compound  space group  system  theory  remark  result
hydroxyl-covered monoclinic HfO₂(001) with a bridging OH density of 7.6 × 10¹⁴ cm⁻²  -  Hf atom (in Cl3Hf; bonded to 3 Cl, and to 3 O of the surface) of the adsorbed product of the step O-H* + HfCl4 → O-HfCl3* + HCl, surface coverage 0.95 nm⁻²  HSE06 ΔSCF on r2SCAN+rVV10 geometries  not checked against measurements; the product may have lower forms; less sure for a transition metal in a compound  Hf 4f7/2 binding energy shift relative to Hf bonded to 4 Cl in gas-phase HfCl₄ -2.32 eV
a free-standing (101) film of 7 cation layers cut from non-polar orthorhombic (Pbcn) Hf0.5Zr0.5O2  -  indexed on a 4.9 × 5.7 × 5.2 Å cell, Hf and Zr in alternate planes, bare  HSE06 on r2SCAN+rVV10 geometries  this method missed its lab check; the k-mesh can miss a band edge  average bulk-referenced IP of the two surfaces 7.80 eV
reaction GeCl₃(OCH₂CF₃)(g) → GeCl₃(g) + OCH₂CF₃(g)  -  -  PBE0-D3(BJ)//ωB97X-D3(BJ)  not checked against measurements  energy required to break the bond at T = 0 K 3.41 eV
bare Si(001)-(2×1) surface with rebonded SB steps  -  reaction Si2H6(g) → Si2H5* + H* (dissociative adsorption) at the two atoms of the upper terrace's last dimer (bare Si and bare Si), A = 4.73 nm² per surface cell  transition-state theory on rev-vdW-DF2//r2SCAN+rVV10  r2SCAN+rVV10 missed its lab check on barriers; the steps were kept buckled, though a level form with spins is lower in some methods  log10(k/s⁻¹) from the adsorbed state at 800 °C 10.0; log10(k/s⁻¹) from the adsorbed state at 1000 °C 10.3
monocation [La(OH)₂(H₂O)₅]⁺ in water solution  -  distorted pentagonal bipyramidal, singlet  ωB97M-V/SMD//B3LYP-D4 with no outer waters  -  minimum lanthanum–hydroxide Wiberg bond index 0.49; largest La–hydroxide Wiberg bond order 0.74; min. La–O(aqua) Wiberg bond order (WBO) 0.19; maximum La–OH₂ Wiberg bond index 0.25
the aqueous reaction HBr + Te(GeH3)(GeH2OH) → TeH(GeH3) + GeH2Br(OH)  -  undissociated molecules at 1 mol/L in pure water, no explicit solvent  r2SCAN-D4/SMD//B3LYP-D4  checked against only a few measurements  reaction free energy at 25 °C -26.8 kJ/mol
bare W(110)  -  reaction MoCl5 → MoCl4* + Cl* at a full inhibitor layer of thiophene (bound by thiophene → C4H4S*; 2.7 per nm²), 1.48 nm² cell, gas at 10 Pa  transition-state theory on r2SCAN+rVV10  not checked against measurements; from a constrained structure, not a true saddle; the adsorbed precursor is ionized, so this holds only at about one per cell; with estimated vibrations  log10 of the forward prefactor in s⁻¹ at 400 °C, with the adsorbed state as the initial state 11.4; log10 of the rate constant from the adsorbed state in s⁻¹ at 400 °C 6.0
vapor-phase ligand metathesis of MoCl₅ with SiH₂I₂ giving MoCl₄I and SiH₂ClI  -  -  CCSD(T)//ωB97X-D3(BJ)  not checked against measurements  ΔHr(T = 298 K) -30.7 kJ/mol
3rd TS for Ge-Sn cleavage with OH⁻(aq) as the etching species and the GeF₃-SnH₃ cluster standing in for GeSn  -  3 further explicit waters, etchant at 1 mol/L, associative path; at this point: H transfer  ωB97M-V/SMD//B3LYP-D4  -  net atomic charge of the germanium centre from intrinsic atomic orbitals 1.87 e; leaving-tin IAO charge -0.08 e
the first transition state in the aqueous cleavage of the Ge-Si bond of Ge(OH)3-SiH3 (a cluster model of SiGe) by HF2⁻  -  3 further explicit waters, etchant at 1 mol/L, associative path; at this point: Ge-F forms  B3LYP-D4/C-PCM  -  length of the Ge–Si bond to the leaving group 2.375 Å; absolute value of the imaginary frequency 80 cm⁻¹; incipient Ge–F bond length 2.477 Å; angle between the forming bond and the leaving-group bond 73 degrees
amorphous gallium-zinc oxide (1:1 Ga:Zn)  -  O atom (bonded to 2 Ga and 1 Zn; 2.99 Å from the defect) at interstitial H (charge -1; as a hydroxyl; nearest metals Ga at 2.5 Å, Ga at 2.5 Å, Zn at 2.5 Å, Zn at 2.6 Å and Zn at 2.8 Å)  r²SCAN  not checked against measurements; a learned potential made the glass; metals trap two of the electrons, and in HSE06 such forms are almost never as stable as charge +1; without the cell's charged background, about 0.2 eV higher per unit of positive charge; with the core hole its sign may differ  initial-state contribution to the O 1s binding energy shift from the average over O atoms in the defect-free film 0.16 eV; initial-state oxygen 1s core-electron binding energy minus that of the same atom without the defect -0.23 eV
the transition state of the gas-phase silylation MoOCl4 + Si2Cl6 → MoO(SiCl3)Cl3 + SiCl4  -  singlet path  ωB97X-D3(BJ)  -  d(Si–Cl) of the forming bond 2.12 Å; forming-bond Si-Cl Mayer BO 0.92
amorphous indium-gallium oxide (1:1 In:Ga)  -  O atom (bonded to 4 In; 3.61 Å from the defect) at an O vacancy (charge 0; the missing O was bonded to 2 In and 1 Ga; nearest metals Ga at 1.7 Å, In at 1.9 Å, In at 2.0 Å, Ga at 3.7 Å and In at 3.7 Å)  LAK on r2SCAN geometries  such values missed their lab check; a learned potential made the glass; the structure isn't a minimum in HSE06  C_Q(¹⁷O) -3.05 MHz
gas-phase reaction XeF2 → XeF + F  -  -  PBE0-D3(BJ)  -  reactant Xe-F distance to the leaving group 1.975 Å; total Wiberg-Mayer bond index to the leaving ligand 0.47; reciprocal of the compliance constant of the bond that breaks 301 N/m; Bader charge of the leaving ligand in the reactant -0.62 e; bond snapping energy (electronic, unrelaxed fragments) 277 kJ/mol
orthorhombic V₃GeN  Cmcm  r2SCAN-optimized geometry with lattice parameters a < c < b  LAK + Boltzmann transport with a constant mean free path  the same calculation in r2SCAN missed its lab check; a lower, magnetic state may exist  apparent carrier density 1/(e·abs(⟨RH⟩)) at 295 K 4.15 ×10²² cm⁻³; Hall mobility at 295 K divided by the mean free path in nm 1.26 cm2/V·s
the gas-phase reaction BEtCl2 → BCl2 + Et  -  -  PBE0-D3(BJ)  not checked against measurements  bond dissociation enthalpy, ΔH_298 415.3 kJ/mol; reaction entropy at 298 K and 1 bar 186 J/(mol K)
Ta(NMe2)5 adsorbed on amorphous Al2O3 with 7.2 F per nm²  -  molecularly adsorbed at 0.45 per nm²  r2SCAN+rVV10  partly dissociated, with a bond stretched by over 18%; one small patch, and a learned potential made the glass; the surface is metastable, as it has a lower form; a bond of the surface opens  minimum Ta-F distance between adsorbate Ta and surface F 2.28 Å; minimum N-Al distance between adsorbate N and surface Al 1.88 Å; largest Ta-N bond length change upon adsorption 0.385 Å; largest C-N bond length change upon adsorption 0.042 Å; largest C-H bond length change upon adsorption -0.013 Å
dissociation step *CNH → *NH + *C on the Si-terminated (110) facet of Mo₃Si  -  -  RPBE//rev-vdW-DF2  not checked against measurements  reaction energy with each species adsorbed separately 0.34 eV
pristine RuAl(110)  -  Cl atom (bonded to Si, and to Ru of the surface; one of 2 alike) of intact adsorbed SiMe2Cl2, surface coverage 1.00 nm⁻²  r2SCAN on r2SCAN+rVV10 geometries  at best metastable, as a reacted form is lower  ground-state partial charge on Cl from Bader analysis -0.76 e; final-state Bader charge of Cl, including the core-hole charge -0.14 e; increase in the adsorbate's Bader electron population with the core hole (an overestimate of the charge transfer) 0.42
the aqueous cleavage of the Si-Si bond of Si(OSiH3)3-SiH3 (a cluster model of silicon under its native oxide) by water  -  3 further explicit waters, in pure water, associative path  r2SCAN-D4/SMD//B3LYP-D4  this method missed its lab check  INT3 free energy at 25 °C referenced to infinitely separated reactants (after bond scission, with a new group on the reaction center) 71.5 kJ/mol; ΔG(separated reactants → product complex) at 25 °C -91.9 kJ/mol
wurtzite GaN with 33.3% In on the cation sublattice  -  (0001) epitaxial film, -1% biaxial strain, alloy modeled by one Ga₃₂In₁₆N₄₈ SQS  r2SCAN+rVV10  not checked against measurements  lattice parameter a 3.262 Å; c-axis lattice parameter 5.382 Å
three-coordinated Si defect (2 × Si, 1 × O neighbors) near the interface of Si(001) with a SiO₂/Al₂O₃ stack, SiO₂ next to the Si  -  0.6 Å below the upper SiO₂/Si(001) interface (interface 1), in the Si  HISS  one site in one model; one charge is only metastable; the same calculation in HSE06 failed its lab check  thermodynamic transition level ε(0/-1) relative to the Si valence band maximum 1.48 eV
Si-terminated fluorite CoSi₂(111)/S/Si-terminated fluorite CoSi₂(111) junction with 8.2 S atoms/nm²  -  from bottom to top, no twist between close-packed directions, aligned leads  PBEsol + Landauer transport  the same calculation in r2SCAN missed its lab check on sharp joins of pure metals; an idealized interface  RA product 4.44 fΩ m²; mean electron reflection probability 78.8 %; Landauer conductance divided by cross-sectional area 0.1773 ×10¹⁵ S/m²
orthorhombic CuNi₂Ti  Pmmn  r2SCAN-optimized geometry with lattice parameters a < c < b  LAK  -  average Fermi velocity 4.22 ×10⁵ m/s
monoclinic InGaZnO₄ (indium gallium zinc oxide)  P2/m  point defect P_O, cations ordered, O site, first shell of 3 In + 1 Zn with mean distance 2.12 Å, m_tot = 0 μB at q = +7 and 1 μB at q = +6, metastable (not lowest-energy) state at q = +6  HISS  it has rearranged away from the named sites; one charge is never the lowest (negative U); an unsure charge correction  configuration-coordinate difference ΔQ between the q = +7 and q = +6 equilibrium geometries 5.56 amu^½ Å; peak atomic displacement for the +7/+6 charge-state pair 0.45 Å
gaseous Ni(OMe)  -  name: methoxonickel  ωB97M-V//ωB97X-D3(BJ)  not checked against measurements; a ground state's spin is unsure; an electronic state is unsure; not a one-electron transition, so may not be a spectrum's first strong band  VDE of the anion 1.23 eV
the aqueous oxidation of the Ge-H bond of GeH(GeH3)2-H (a cluster model of germanium) by HO2⁻  -  3 further explicit waters, etchant at 1 mol/L, one-step oxidation  DLPNO-CCSD(T)/CBS//B3LYP-D4 plus ωB97M-V/SMD solvation  this method missed its lab check  Gibbs free energy of the reactant complex relative to the separated reactants at 25 °C 19.8 kJ/mol; free-energy barrier from the separated reactants for formation of the Ge–O and H–O bonds with cleavage of the Ge–H and O–O bonds at 25 °C 107.2 kJ/mol; ΔG(separated reactants → product complex) at 25 °C -343.8 kJ/mol
the gas-phase reaction Ir(MeCp)(CO)2 + H2 → IrH(CO)2 + MeCpH  -  -  transition-state theory on ωB97M-V//PBE0-D3(BJ)  not checked against measurements; the saddle lies below the separated products; oxidative addition wasn't searched  log10 of the pseudo-first-order rate coefficient (s⁻¹) at 200 °C under 100 Pa of the co-reactant -14.5; log10 of the pseudo-first-order rate coefficient (s⁻¹) at 300 °C under 100 Pa of the co-reactant -11.3; log10 of the pseudo-first-order rate coefficient (s⁻¹) at 400 °C under 100 Pa of the co-reactant -9.1
a-InGaZnO (In:Ga:Zn = 3:2:1)  -  In atom (bonded to 5 O; to 6 O without the defect; 2.44 Å from the defect) at an O vacancy (charge +2; the missing O was bonded to 2 In and 2 Ga; nearest metals In at 2.2 Å, Ga at 2.2 Å, Ga at 2.3 Å, In at 2.4 Å and In at 3.0 Å)  LAK on r2SCAN geometries  such values missed their lab check, which had only other elements; a learned potential made the glass; includes a lasting rearrangement of the glass  nuclear quadrupole interaction constant C_Q(¹¹⁵In) 153 MHz
aqueous conversion of [Ga(C2H4NO2)(OH)(H2O)3]⁺ (octahedral, singlet, ligand bound by 1 amine N and 1 carboxyl O) to [Ga(C2H4NO2)(OH)(H2O)2]⁺ (trigonal bipyramidal, singlet, ligand bound by 1 amine N and 1 carboxyl O)  -  balanced by liquid water; ligand, in any protonation state: glycinate  r2SCAN-D4/SMD//B3LYP-D4 with no outer waters  not checked against measurements  standard Gibbs free energy change at 25 °C 19.1 kJ/mol
reaction Mo(CH2CHCH2)Cp(CO)2* → Mo(CH2CHCH2)(CO)2* + (Cp)* on Mo(110) precovered with 2.9 CH2CHCH2 per nm²  -  in-plane cell area 1.75 nm²  harmonic transition-state theory on optB88-vdW//rev-vdW-DF2  the same calculation in rev-vdW-DF2 missed its lab check on clean surfaces' barriers; the layer rearranges into a higher form than its reference, and a lower one may exist; the search may have missed a lower arrangement of the layer; a lower path may have been missed; only an estimate, as no saddle converged; may be too fast, as any rise to the separated fragments isn't counted; DFT didn't follow the whole path  log10 of the reactive uptake coefficient at 300 °C, excluding site blocking by the layer -8.1
cubic BAs  F-43m  Y on B's site, neutral, Y relaxed off the site, like an interstitial beside a vacancy, 1e20 defects/cm³  PBEsol (partly with r2SCAN force constants) + T-matrix and Boltzmann transport  the same calculation in r2SCAN missed its lab check; from a small supercell, whose images affect the defect strongly  lattice contribution to the thermal conductivity at 200 K 124 W m-1 K-1; lattice contribution to the thermal conductivity at 400 K 78.0 W m-1 K-1; lattice contribution to the thermal conductivity at 600 K 62.8 W m-1 K-1